First-principles data

DFT (PBEsol) predicts that the (110) surface of Pt5Cu (C2/m) (10.7 Å film) has a vacuum work function of 5.31 eV.